Computed values

compound & space group & case & functional & result \\
\hline
WMoAl10 & P312 & -2% biaxial strain in the (0001) plane & GGA-PBE & a-axis lattice constant 4.813 Å; cell parameter along the c axis 8.952 Å; volumetric mass density 5.082 g/cm3; average nearest-neighbor distance 2.749 Å; minimum first-shell coordination distance d$_{min}$ of Al 2.745 Å; d$_{max}$ from Al to its first coordination shell 2.812 Å \\
Mg$_{2}$CdZnO$_{4}$ & P3m1, no. 156 & ε$_{biax}$ = +2.4% in the (11$\bar{2}$0) plane & GGA-PBE & a-axis lattice constant 3.410 Å; cell parameter along the c axis 11.16 Å; volumetric mass density 4.398 g/cm3; average nearest-neighbor distance 2.034 Å; minimum first-shell coordination distance d$_{min}$ of Cd 2.184 Å; d$_{max}$ from Cd to its first coordination shell 2.279 Å \\